DFT results

Ba1 F8 Hg2 in I422, #97 | r²SCAN shifted to the HSE06 gap | photon energy at which the direct absorption coefficient reaches 10 μm⁻¹: 3.67 eV
As4 Cd1 Ge2 Mg1 in I-4, #82, hydrogen interstitial | hybrid DFT (HSE06) | transition level ε(-1/+1) measured from the VBM: 0.99 eV | transition level ε(-1/+1) measured down from the CBM: 0.12 eV